DFT results

compound	space group	method	remark	energy of mixing from EuSe2 and EuS2 in the Immm structure [meV/atom]
Eu2SeS3	Imm2, orthorhombic	DFT-r2SCAN	doubtful: it includes the strain energy of another functional's geometry	-7.509